Within r2SCAN+rVV10, the etch step (*Si)2(*SiF)Si• + CH3Cl(g) → (*Si)2(*SiF)SiCl + CH3(g) (the dangling bond taking Cl from CH3Cl) on Si(100)(2×1) with two F atoms per dimer (one on each Si) (simulation box with 1.18 nm² in-plane area) (remark: this method missed its lab check on barriers; semilocal DFT tends to lower or remove radicals' barriers) is found to have an E_act (adsorbed reactants → TS) of 0.31 eV, an ETS (relative to separated reactants) of -0.08 eV, a reverse activation energy relative to the adsorbed products of 0.55 eV and a largest forward energy span between any two states of the reaction profile, including desorption of 0.31 eV.

Within ωB97M-V//r2SCAN+rVV10, the reaction O-H* + Mo(NtBu)2(NMe2)2 → O-Mo(NtBu)2(NMe2)* + HNMe2 (Mo(NtBu)2(NMe2)2 = bis(tert-butylimido)bis(dimethylamido)molybdenum) on methylated amorphous SiO2 (a model of SiOCH), with 2.8 Si-CH3 and 1.4 OH per nm² (1.45 nm² cell) (remark: r2SCAN+rVV10 missed its lab check on barriers; one patch of a glass that a learned potential made; the slab may have a lower form) is found to have a surface reaction barrier starting from the adsorbed state of 0.26 eV and an apparent activation energy relative to the separated reactants of -0.85 eV.